Calculated properties

* Ge1 Nb1 Ni1 (001) surface in I4/mmm, thickness t = 19.3 Å: HSE (remark: doubtful: it includes the strain energy of another functional's geometry) surface energy σ 2.06 J/m²
* In1 Pd2 (010) surface in Pnma, thickness t = 8.4 Å: PET-MAD-S 1.6 (machine-learned potential) surface energy σ 1.36 J/m²
* Mg2Si in Pnma, (001) surface, 8.0 Å film: HISS (remark: doubtful: it includes the strain energy of another functional's geometry) surface energy σ 0.77 J/m²
* Ga1 In2 N3 (10-10) surface in P-3m1, thickness t = 11.0 Å: LAK (remark: doubtful: it includes the strain energy of another functional's geometry) surface energy σ 1.93 J/m²